{"compound": "HfO2(-111) (monoclinic, fluorinated, F coverage 18.3 nm⁻²)", "system": "S atom (bonded to H and C, and to Hf of the surface) of intact adsorbed MeSH, adsorbed at an areal density of 0.76/nm²", "method": "r2SCAN ΔSCF on r2SCAN+rVV10 geometries", "remark": "its lab check passed, but had no case like this; the surface is metastable, as it has a lower form; a bond of the surface opens", "core-level S 2p3/2 binding energy (from the vacuum level of the adsorbate-free surface, calibrated to one measured line) [eV]": 170.04}